First-principles data

formula; space group; theory; result
R-3m AgScO2 (0001)/Fm-3m ZrO2 (111) interface; -; r2SCAN+rVV10; "interface separation energy 0.876 J/m^2; shortest nearest-neighbor distance across the interface 2.03 Å; interfacial dipole shift 0.370 eV"
Sc4SbTe4; C2/m; r2SCAN+rVV10; net magnetic moment μ 0.0 μB/atom